At the mBJ level, a F substitutional (F$_{\mathrm{Si}}$) in hexagonal diamond Si (on 1 of 36 sublattice sites) (remark: doubtful) shows a net spin moment of the cell of 0.000 μB and a largest spin moment on one atom of 0.000 μB. According to r²SCAN+rVV10, Cu at the Ge position (Cu$_{\mathrm{Ge}}$) (site 2 of 2) in Co$_{2}$GeSi (R3, #146) (on 1 of 8 sublattice sites) (remark: doubtful: the moment doesn't fit the electron count, so bands are partly filled on this k-mesh) has a net spin moment of the cell of 4.875 μB and a largest spin moment on one atom of 0.825 μB. At the DFT (r2SCAN) level, Er at the La position (Er$_{\mathrm{La}}$) in rhombohedral LaGaO$_{3}$ (R-3c, #167) (on 1 of 6 sublattice sites) shows a net spin moment of the cell of 3 μB and a largest spin moment on one atom of 2.941 μB. According to DFT-LDA, a neutral S vacancy (site 2 of 4) in AgPS4 (P-1) (36-atom cell) (remark: doubtful) has a net spin moment of the cell of 0.000 μB. According to rVV10, a neutral Cu interstitial (Cu$_{\mathrm{i}}$) in MgMn$_{2}$Cl$_{6}$ (C2/m, #12) (36 atoms per supercell) (remark: not the ground state) has a net spin moment of the cell of 39 μB and a largest spin moment on one atom of 4.436 μB. According to GAM, a neutral B vacancy in Al3BP2As2 (R3m) (32-atom cell) has a net spin moment of the cell of 1.002 μB and a largest spin moment on one atom of 0.120 μB. According to DFT-LDA, neutral interstitial N (N$_{\mathrm{i}}$) in Sc$_{3}$In$_{2}$Al$_{3}$N$_{8}$ (P2/m, #10) (32 atoms per supercell) (remark: doubtful: the moment doesn't fit the electron count, so bands are partly filled on this k-mesh) has a net spin moment of the cell of 0.750 μB and a largest spin moment on one atom of 0.241 μB. At the r²SCAN+rVV10 level, In at the Pb position (In$_{\mathrm{Pb}}$) in pyrite-type PbO$_{2}$ (Pa-3, #205) (on 1 of 8 sublattice sites) shows a net spin moment of the cell of 1.031 μB and a largest spin moment on one atom of 0.106 μB. At the r²SCAN+D3(BJ)-ATM level, Pt at the Cu position (Pt$_{\mathrm{Cu}}$) in CuPS$_{3}$ (P4$_{2}$/mnm, #136) (12.5% Pt doping) shows a net spin moment of the cell of 1 μB and a largest spin moment on one atom of 0.341 μB. At the mTASK level, As at the S position (As$_{\mathrm{S}}$) (site 4 of 6) in ZrSn$_{3}$S$_{6}$Se$_{2}$ (P3m1, #156) (on 1 of 18 sublattice sites) shows a net spin moment of the cell of 1 μB and a largest spin moment on one atom of 0.365 μB. According to DFT (PBEsol), Sb at the Se position (Sb$_{\mathrm{Se}}$) (site 1 of 2) in Li$_{2}$BaSiSSe$_{3}$ (Cm, #8) (on 1 of 12 sublattice sites) has a net spin moment of the cell of 1 μB and a largest spin moment on one atom of 0.243 μB. At the PBEsol+U+D4 level, a neutral Li-site vacancy (V$_{\mathrm{Li}}$) in Li$_{4}$NpO$_{5}$ (I4/m, #87) (30 atoms per supercell) shows a net spin moment of the cell of 2 μB and a largest spin moment on one atom of 0.973 μB. According to r²SCAN+D3(BJ)-ATM, Mo at the Si position (Mo$_{\mathrm{Si}}$) in orthorhombic BeSiN$_{2}$ (on 1 of 8 sublattice sites) has a net spin moment of the cell of 2 μB. At the DFT (PBEsol) level, a neutral K-site vacancy (V$_{\mathrm{K}}$) (site 2 of 2) in CsRbK$_{2}$Cl$_{4}$ (P2/m, #10) (32 atoms per supercell) shows a net spin moment of the cell of 1 μB and a largest spin moment on one atom of 0.142 μB. At the DFT (PBEsol) level, neutral interstitial Sc (Sc$_{\mathrm{i}}$) in ScSnF$_{5}$ (C2/c, #15) (28 atoms per supercell) shows a net spin moment of the cell of 1 μB and a largest spin moment on one atom of 0.165 μB. According to r²SCAN+rVV10, Pb at the In position (Pb$_{\mathrm{In}}$) in wurtzite InAs (on 1 of 24 sublattice sites) (remark: doubtful) has a net spin moment of the cell of 0.250 μB and a largest spin moment on one atom of 0.029 μB. At the DFT (PBEsol) level, N at the S position (N$_{\mathrm{S}}$) (3-fold site) in CoS$_{2}$Cl$_{2}$ (C2/m, #12) (on 1 of 12 sublattice sites) (remark: doubtful: the moment doesn't fit the electron count, so bands are partly filled on this k-mesh) shows a net spin moment of the cell of 0.874 μB and a largest spin moment on one atom of 0.224 μB. At the AM05 level, Rh at the Si position (Rh$_{\mathrm{Si}}$) (site 1 of 2) in beta-B$_{3}$Si (on 1 of 8 sublattice sites) (remark: doubtful: the moment doesn't fit the electron count, so bands are partly filled on this k-mesh) shows a net spin moment of the cell of 0.542 μB and a largest spin moment on one atom of 0.204 μB. At the DFT (PBEsol) level, Pt at the Lu position (Pt$_{\mathrm{Lu}}$) in M-fergusonite LuNbO$_{4}$ (on 1 of 4 sublattice sites) shows a net spin moment of the cell of 1 μB and a largest spin moment on one atom of 0.485 μB. At the DFT (PBEsol) level, Pt at the Ag position (Pt$_{\mathrm{Ag}}$) in 2H delafossite AgAlO$_{2}$ (on 1 of 8 sublattice sites) (remark: doubtful) shows a net spin moment of the cell of 0.251 μB and a largest spin moment on one atom of 0.095 μB. According to DFT (r2SCAN), a neutral Al-site vacancy (V$_{\mathrm{Al}}$) in chalcopyrite AgAlS$_{2}$ (40 atoms per supercell) (remark: doubtful: the moment doesn't fit the electron count, so bands are partly filled on this k-mesh) has a net spin moment of the cell of 0.787 μB and a largest spin moment on one atom of 0.072 μB. At the BEEF-vdW level, a neutral Co vacancy in Fe2CoPt9 (P4/mmm) (48-atom cell) (remark: not the ground state; doubtful) shows a net spin moment of the cell of 43.36 μB. At the hybrid DFT (HSE06) level, Co at the Ti position (Co$_{\mathrm{Ti}}$) (site 5 of 6) in Magnéli phase Ti$_{5}$O$_{9}$ (on 1 of 10 sublattice sites) shows a net spin moment of the cell of 5 μB and a largest spin moment on one atom of 2.669 μB. According to DFT (PBEsol), Rh at the In position (Rh$_{\mathrm{In}}$) in TlSe-type InGaTe$_{2}$ (on 1 of 8 sublattice sites) (remark: doubtful: the moment doesn't fit the electron count, so bands are partly filled on this k-mesh) has a net spin moment of the cell of 1.166 μB and a largest spin moment on one atom of 0.801 μB.